First-principles data

- Ru (No. 225), in biaxial tension in (111), equal strains in the plane, free along its normal: r²SCAN (remark: run without spin, though a magnetic state lies lower at the highest stress; past the first instability in r2SCAN) elastic strain energy per atom under a biaxial strain of 15% 843.4 meV per atom, elastic strain energy per atom under a biaxial strain of 16% 919.9 meV per atom